Computed values

## gas-phase ligand-exchange TS for HfH2Cl2 + SiH4 → HfH3Cl + SiH3Cl, on the singlet potential energy surface
ωB97X-D3(BJ) results
imaginary frequency magnitude: 207 cm-1
internuclear distance R(Hf–Si) of the additional bond between the two reactant fragments: 2.80 angstrom
Mayer bond index of the additional Hf–Si bond joining the two reactants: 0.33
internuclear distance R(Hf–H) of the additional bond between the two reactant fragments: 2.29 angstrom
Mayer bond index of the additional Hf–H bond joining the two reactants: 0.16
q_Hirshfeld (first reactant fragment): -0.05 e

## Ru(0001) surface with a 1/4 ML p(2×2) oxygen adlayer in hcp hollow sites, surface Ru atom (bonded to 9 Ru, and to I of the adsorbate; 1.2 Å below the adsorbate-free surface's top heavy atom) beside intact adsorbed HI, adsorbed at an areal density of 0.99/nm²
r2SCAN on r2SCAN+rVV10 geometries results
remark: at best metastable, as a reacted form is lower
Q_Bader of Ru (ground state): -0.02 e
Bader charge on Ru in the core-hole state, including the charge of the hole: -0.30 e

## the reaction MoBr4* → MoBr3* + Br* on Si-terminated Mo5Si3(110)
harmonic transition-state theory on RPBE//rev-vdW-DF2 results
remark: it probably has a faster way to split; no saddle was found on the path
log10 of the forward rate coefficient in s⁻¹ at 200 °C: 5.6
log10 of the forward rate coefficient in s⁻¹ at 300 °C: 6.9
log10 of the forward rate coefficient in s⁻¹ at 400 °C: 7.9
log10 of the reverse rate coefficient in s⁻¹ per surface site at 300 °C, for unit coverages of the reacting species: -9.8
reactive sticking coefficient at 300 °C (log10): -0.1

## protonolysis reaction WHF5(g) + H2(g) → WH2F4(g) + HF(g)
CCSD(T)//ωB97X-D3(BJ) results
remark: the same calculation in ωB97M-V missed its lab check on transition metals' reaction enthalpies
Δ_rH(298 K): 71.3 kJ/mol

## yttrium atom replacing molybdenum in a free-standing 2H-MoSe2 monolayer
dielectric-dependent range-separated hybrid r2SCAN results
remark: a charge is only barely stable; such values missed their lab check
E(+/0) - E_VBM: 0.15 eV
E_CBM - E(+/0): 2.29 eV
ε(+1/0) vs. vacuum: -5.84 eV

## indium zinc oxide (amorphous, 1 In per 3 Zn), O atom (bonded to 1 In and 3 Zn at 1.95 to 2.28 Å) (the lower in coupling of 2 such), melt-quench model no. 5, without defects
r2SCAN with semicore states results
remark: such values missed their lab check; a learned potential made the glass
C_Q (e²qQ/h) of ¹⁷O: 2.80 MHz

## thermal ALD of TiSi with Ti(C6H6)2 precursor followed by SiH3CH3 co-reactant on TiSi(210) (Si termination, cell with b < c < a), doses: 10 Pa for 2 s then 100 Pa for 10 s, with 5 s purges
a mean-field microkinetic model on RPBE//rev-vdW-DF2 (worse than guessing on published processes) results
remark: this model missed its lab check; the model has no sink for the precursor's carbon, so any that stays limits growth; no growth of TiSi, with solid SiC favoured; that may be false, as this functional puts deposition too far uphill; not yet steady
net Si growth per cycle at 100 °C: 0.00 atoms/nm²
net Ti growth per cycle at 100 °C: 0.00 atoms/nm²

## amorphous GeO2, reaction Ge-O + HCl → Ge-Cl + H-O of one molecule with one Ge-O bond, at one 1.74 Å bond picked as typical, with the attacked Ge bonded to 4 O, and the leaving O to 2 Ge at an angle of 126° to the bond
r2SCAN+rVV10 results
remark: not checked against measurements; a learned potential made the glass
pre-reactive complex energy relative to the separated reactants (free molecule and empty glass): -0.21 eV

## gallium zinc oxide (amorphous, 1 Ga per 5 Zn), H atom (neighbours Zn at 1.70 Å (which has 3 O), Zn at 1.71 Å (3 O); nearest O at 2.88 and 2.88 Å) at an O vacancy holding two H (charge 0; as two H on metals; the missing O was bonded to 1 Ga and 3 Zn; nearest metals Ga at 1.8 Å, Zn at 2.0 Å, Zn at 2.7 Å, Zn at 2.8 Å and Zn at 3.1 Å)
HSE06 on r2SCAN geometries results
remark: such values missed their lab check, which had only other elements; a learned potential made the glass
²H QCC (C_Q): 0.053 MHz
EFG asymmetry parameter η: 0.51

## cleavage of SiH2I2* into SiH2I* + I* on a CoSi2(111) slab terminated by Si and pre-covered by 1.3 diisopropylacetamidinate per nm², 1.49 nm² cell, iPr-amd: N,N'-diisopropylacetamidinate
harmonic transition-state theory on optB88-vdW//rev-vdW-DF2 results
remark: the same calculation in rev-vdW-DF2 missed its lab check on clean surfaces' barriers
log10 of the forward rate coefficient in s⁻¹ at 200 °C: 7.1
log10 of the forward rate coefficient in s⁻¹ at 300 °C: 7.9
log10 of the forward rate coefficient in s⁻¹ at 400 °C: 8.5
log10 of the reverse rate coefficient in s⁻¹ per surface site at 300 °C, for unit coverages of the reacting species: -1.6
log₁₀ of the reaction probability per gas-surface collision at 300 °C, without blocking by the layer: -3.0

## indium gallium oxide (amorphous, 1 In per 2 Ga), O atom (bonded to 1 In and 2 Ga at 1.83 to 2.14 Å) (the higher in coupling of 2 such), melt-quench model no. 8, without defects
r2SCAN with semicore states results
remark: such values missed their lab check; a learned potential made the glass
C_Q (e²qQ/h) of ¹⁷O: 5.84 MHz

## initially pristine α-Al2O3(1-102) after substitution of 2 F for each of 6.6 O atoms per nm², 1.22 nm² surface cell
r2SCAN+rVV10 results
remark: a rebuilt layer, which a real surface needn't reach
average Bader charge, before surface modification, on surface Al atoms that receive 2 added F: 2.58 e
mean net atomic charge (Bader) after modification, surface Al with 2 added F neighbours: 2.61 e
initial mean bond distance to back-bonded O neighbours, intact bonds, for surface Al that takes up 2 added F: 1.898 angstrom
avg. Al-O back bond length, modified surface, intact bonds, surface Al with 2 added F: 1.917 angstrom

## gaseous CuCl(NH2), name: amidochlorocopper
binary-encounter-Bethe (BEB) theory on G0W0 levels//ωB97X-D3(BJ) results
remark: not checked against measurements
σ_ion (total, electron impact, 12 eV): 0.392 Å²
σ_ion (total, electron impact, 15 eV): 1.47 Å²
σ_ion (total, electron impact, 20 eV): 3.19 Å²
σ_ion (total, electron impact, 30 eV): 5.74 Å²
σ_ion (total, electron impact, 50 eV): 8.22 Å²
σ_ion (total, electron impact, 70 eV): 9.04 Å²

## gallium zinc oxide (amorphous, 5 Ga per 1 Zn), O atom (bonded to 3 Ga and 1 Zn; 3.92 Å from the defect) at interstitial H (charge -1; as H on metal; nearest metals Ga at 1.6 Å, Zn at 1.9 Å, Ga at 3.0 Å, Ga at 3.2 Å and Ga at 3.2 Å)
LAK on r2SCAN geometries results
remark: such values missed their lab check; a learned potential made the glass; usually not the lowest form at this charge; the sign means little, as η is near 1
C_Q (e²qQ/h) of ¹⁷O: 1.65 MHz

## cyclo-CH(CH2CH3)CH2CH2CH2CH2 adsorption structure on Rh(100)
RPBE//rev-vdW-DF2 results
remark: the same calculation in rev-vdW-DF2 missed its lab check
chemisorption or physisorption energy (negative if bound): 0.38 eV
formation energy relative to CH4(g) and H2(g): 6.05 eV

## amorphous In-Zn oxide (In:Zn = 5:1), O atom (bonded to 3 In and 1 Zn at 2.04 to 2.28 Å), defect-free, quenched sample 7
LAK on r2SCAN geometries results
remark: such values missed their lab check; a learned potential made the glass; the sign means little, as η is near 1
C_Q (e²qQ/h) of ¹⁷O: -3.14 MHz